Simulation summary

CoCl2(10-14) with one added CoCl2 unit, reaction Co* + 2 Cl* + PEt3(g) → CoCl2(PEt3)(g) at the added Co atom (originally bonded to 4 Cl), 1.49 nm² slab cell | RPBE//r2SCAN+rVV10 (remark: not checked against measurements; another spin state is close in energy; its electronic state is in doubt) | total reaction energy per atom removed: -0.85 eV
MgZnSe2 (P-4m2), C on Zn's site, an ordered alloy | HSE06 | shortest C–Se bond length, q = +2: 2.03 Å | C displacement from the ideal lattice site, charge state +2: 0.01 Å | shortest C–Se bond length, q = +1: 1.92 Å | C displacement from the ideal lattice site, charge state +1: 0.65 Å | shortest C–Se bond length, q = -1: 1.98 Å | C displacement from the ideal lattice site, charge state -1: 1.67 Å
amorphous In-Ga-Zn-O (In:Ga:Zn = 10:1:1), O atom (bonded to 3 In; 3.26 Å from the defect) at interstitial H (charge -1; as a hydroxyl; nearest metals Zn at 2.5 Å, In at 2.6 Å, In at 2.8 Å, In at 2.9 Å and In at 3.3 Å) | r²SCAN (remark: such values missed their lab check; a learned potential made the glass; it may ionize in a larger cell; metals trap two of the electrons, and in HSE06 such forms are almost never as stable as charge +1) | ¹⁷O quadrupolar coupling constant C_Q: 4.51 MHz | EFG asymmetry parameter η: 0.72
α-cristobalite SiO2(101) surface with 4.9 single silanol groups per nm², band of the umbrella of CH3 bonded to C (mixed with the bend of CH bonded to two C and Ru; C-C stretch of CH bonded to two C and Ru; 2 modes per cell) at the reacting site before the step O-Ru(EtCp)* + N2H4 → O-Ru(NHNH2)* + EtCpH (earlier: Ru(EtCp)(dmpd) binds at O-H and loses dmpd as Hdmpd; dmpd = 2,4-dimethylpentadienyl), 1.6 nm² per periodic cell | GGA-PBEsol (remark: not checked against measurements; another conformer than in r2SCAN+rVV10; rough, from few k-points) | in-plane infrared intensity Ix + Iy per cell: 8.8 km/mol
aluminum nitride (AlN) (P63mc), Al primary knock-on atom (PKA), wurtzite, coordinated by 4 N, 192-atom supercell at 0 K, recoil direction about 3° from [0001] and 3° from the direction to a bonded neighbor, impact parameter 0.1 Å with the N atom 1.9 Å ahead, single trajectory at a recoil energy of 106 eV | r2SCAN molecular dynamics | E_kin of the PKA at 35.84 fs: 0.24 eV | E_kin of the PKA at 53.49 fs: 0.18 eV | E_kin of the PKA at 81.05 fs: 0.40 eV | E_kin of the PKA at 120.6 fs: 2.26 eV | E_kin of the PKA at 181.21 fs: 0.73 eV | E_kin of the PKA at 270.32 fs: 0.12 eV
monolayer of NbOI2-type NbOFCl (Cl and F on alternate bridges, with the metals paired across Cl), nonpolar reference, at the polar phase's lattice | HSE06 on r2SCAN+rVV10 geometries (remark: not checked against measurements) | total energy with respect to the polar structure: 55.63 meV per 8-atom cell
Al-Sc compound Al3Sc (Pm-3m), Ga replacing Al at the coherent twin interface with (111) twin plane, twinned by reflection | r2SCAN (VASP) (remark: not checked against measurements; no larger than its uncertainty) | change in the fault energy per 1% of sites (of the Al sites, estimated for a dilute random solution): 0.2 mJ/m²
a shorted capacitor of polar (Pca21) Hf0.5Zr0.5O2 (001) between Ir(001) electrodes, 8 cation planes thick, ordered alloy, fcc Ir strained to fit the film, abrupt single-domain model, polarization counted from cubic fluorite | TASK on r2SCAN+rVV10 geometries (remark: the same calculation in r2SCAN+rVV10 missed its lab check; the electrode is strained by up to 7.4%; an electrode reconstructed; includes any change in the interface's bonding) | ΔΦB for electrons (P away from electrode − P toward electrode): -0.90 eV
intermediate complex in the ligand exchange GaF3 + SnCl4 → GaClF2 + SnCl3F in the gas phase, singlet, with both the reactant and the product bonds | ωB97M-V//ωB97X-D3(BJ) (remark: not checked against measurements) | ΔH_298 with respect to the isolated reactants: -75.5 kJ/mol
the reaction HfH(cyclo[CCHCHCHCH])Cp(NH)* → HfH(cyclo[CCHCHCHCH])(NH)* + (Cp)* on Hf/N-terminated HfN(100) | r2SCAN+rVV10//rev-vdW-DF2 (remark: this method puts whole depositions too far uphill) | reaction energy E_rxn, non-interacting separate adsorbates: 0.04 eV
Ga-Zn-O in the amorphous phase (Ga:Zn at. ratio 2:1), O atom (bonded to 2 Ga and 1 Zn; 3.94 Å from the defect) at interstitial H (charge -1; as H on metal; nearest metals Ga at 1.6 Å, Ga at 3.3 Å, Ga at 3.4 Å, Ga at 3.5 Å and Ga at 3.5 Å) | HSE06 on r2SCAN geometries (remark: such values missed their lab check; a learned potential made the glass; usually not the lowest form at this charge) | ¹⁷O quadrupolar coupling constant C_Q: 5.93 MHz
NO adsorbed on Cl-precovered Rh(111) with 6.0 Cl atoms per nm², slab cell with a surface area of 1.01 nm² | rev-vdW-DF2 | d_min(N–Rh), adsorbate N to surface Rh: 1.99 Å | N-O bond length of the adsorbed species: 1.20 Å